Calculated properties

## NdPt2B in P6222
PBE results
ΔH_f: -0.93 eV per atom

## F₁₂Mo₂V₃ in P-31m
r2SCAN+U results
remark: the magnetic order is undecided
magnetic moment: 0.18 μB per atom

## RbIF6 in P63mc
PBE results
ΔH_f: -1.92 eV per atom

## Ba₃Co₂F₄Si₂ in I4/mmm, no spin
r2SCAN results
elastic shear modulus: 29 GPa
elastic modulus: 77 GPa